Computed values

AlInN₂ [Pmc2₁], N_Al center; r2SCAN with HSE06 band edges; luminescence band width at 300 K for capture of a hole by the defect with charge 0: 0.44 eV
bismuthinite (Bi₂S₃) [Pnma], Bi-site vanadium, 4c site (0.01, 0.25, 0.17); r2SCAN+rVV10 with HSE06 band edges; luminescence band width at 300 K for capture of a hole by the defect with charge 0: 0.41 eV